According to LAK, V_O in an amorphous-HfO2 stack between TiN(001) electrodes (6.2 Å from the electrode's outer plane at interface 1, in the amorphous HfO2, at a site bonded to 3 Hf, 8.6×10¹³ per cm²) (remark: one site in one model; includes a wider rearrangement of the stack; a lone defect's would differ; not checked against measurements) has an E_f at the electrode's EF (O2 molecule reference) of 6.41 eV, a ΔE_scav for O from this site to an interstitial position in the bulk-like part of the electrode (< 0 favourable) of 8.32 eV, an energy to transfer this site's O onto an already vacant N site of the electrode (negative if energetically favourable) of 1.90 eV and a ΔE(O: this site → nearer interface), negative if favorable of 2.17 eV.
According to r2SCAN, the (307)[010] STGB in C11b MoSi2 (remark: not checked against measurements; the cut leaves faces that lie above the crystal's plain ones) has a work of separation (W_sep) of 3.68 J m-2.
At the r2SCAN+rVV10 level, perovskite SrTiO3 with 3 Ba for Sr in 4 formula units (lowest arrangement found, (111) film at +2% biaxial strain, space group Pm, pseudocubic axes a ≤ b ≤ c) (remark: not checked against measurements; for one orientation of the dopants; omits the quantum motion that keeps real SrTiO3 non-polar; includes local shifts around the defects) shows an avg. Ti polar shift ∥ a of 0.124 Å, a mean polar off-centring of titanium along the b axis of 0.125 Å and an average polar displacement of Ti along c of 0.125 Å.
According to ωB97X-D3(BJ), gaseous Mo(NtBu)2⁺ (doublet, cation of: bis(tert-butylimido)molybdenum) has a Hirshfeld charge q(Mo) of 0.92 e, a Hirshfeld charge on each tert-butylimido ligand of 0.04 e, a Hirshfeld spin on Mo of 1.11 and a Hirshfeld spin population on each tert-butylimido ligand of -0.06.
According to HSE06 (partly with r2SCAN force constants) + T-matrix and Boltzmann transport, a germanium atom occupying an arsenic lattice site (Ge_As) in cubic boron monoarsenide (space group F-43m) (charge -1, no free-carrier scattering, 1e20 defects/cm³) (remark: the same calculation in r2SCAN missed its lab check on dopants that give free carriers; the change in the bonds probably reaches beyond the atoms calculated) has a LTC at 300 K with the defect modelled solely by its mass difference ΔM of 1540 W m⁻¹ K⁻¹ and a LTC at 300 K with the defect modelled solely by changes in interatomic force constants of 806 W m⁻¹ K⁻¹.
At the r2SCAN+rVV10 level, one He atom in amorphous carbon-doped silicon oxide (SiCOH) with a methyl/Si molar ratio of one third (represented by Si30C10O55H30) (at one cell's lowest site, centred 3.09 Å from the nearest atom of the undisturbed glass, closest contact He to H 3.10 Å) (remark: not checked against measurements; the glass is a bond-switching model) shows a solution energy E_sol (gas-phase reference, negative = bound) of -0.03 eV and a ZPE term in the dissolution energy of 0.01 eV.
At the r2SCAN+rVV10//rev-vdW-DF2 level, the reaction CH2C(O)O* → CHC(O)O* + H* on Ir(111) (remark: the same calculation in rev-vdW-DF2 missed its lab check) shows a forward activation barrier from the adsorbed reactant of 0.77 eV.
According to LDA, vacancy-compensated Na-doped wurtzite ZnO (Na on 4.17% of cation sites, vacancies on 2.08% of O sites) (stress-free, one quasi-random Zn46Na2O47 cell) (remark: not checked against measurements) has a κ⊥ (static, perpendicular to c, fixed strain) of 9.23 and an ε33^S (static) of 10.08.